Compound; Case; Method; Isotropic part of the ¹⁷O hyperfine tensor [MHz]; Anisotropic part b of the ¹⁷O hyperfine interaction (A∥ = a_iso + 2b) [MHz]; Voronoi spin population of the atom [electrons]
alpha-quartz silicon dioxide; copper in an interstitial position (Cuᵢ), charge +2, spin 1/2, about C1 symmetry, nucleus: O with 2 Si at 1.63 to 1.67 Å, 2.4 Å from the atom with the most spin; DD-PBE0 on HSE06 geometries; -10.5; -2.41; 0.009